According to HSE, F3NaV [#74] has a theoretical energy band gap of 2.64 eV.

At the HSE level, LiAlO2 (lithium metaaluminate) [#194] (at 4 GPa) shows a theoretical energy band gap of 5.81 eV.